At the DFT-PBEsol level, CuMnAs [Pmm2] (+0.5% biaxial strain in the (001) plane) shows a mean atomic volume of 13.8 Å3/atom.

At the r²SCAN+rVV10 level, RuPdZnPb [P4mm] (-1.6% biaxial strain in the (001) plane) shows a mean atomic volume of 15.9 Å3/atom.